{"formula": "tetragonal Na2CoP", "sg": "P4/nmm", "xc": "r2SCAN", "crystal density [g/cm3]": 2.52, "energy above the convex hull of competing phases [meV atom⁻¹]": 73, "cohesive energy (E_coh) [eV per atom]": 2.92, "DOS(EF) [per eV per atom]": 0.45}
{"formula": "orthorhombic Rb2AgNbSe4", "sg": "Fddd", "xc": "PBE", "crystal density [g/cm3]": 4.16, "energy above the convex hull of competing phases [meV atom⁻¹]": -132, "cohesive energy (E_coh) [eV per atom]": 3.64}
{"formula": "trigonal TlPbGaF6", "sg": "P3", "xc": "PBE", "crystal density [g/cm3]": 6.97, "energy above the convex hull of competing phases [meV atom⁻¹]": 48, "cohesive energy (E_coh) [eV per atom]": 3.94}
{"formula": "hexagonal YMn6AlGe5", "sg": "P-6m2", "xc": "r2SCAN", "crystal density [g/cm3]": 6.80, "energy above the convex hull of competing phases [meV atom⁻¹]": 48, "cohesive energy (E_coh) [eV per atom]": 3.87, "DOS(EF) [per eV per atom]": 0.48}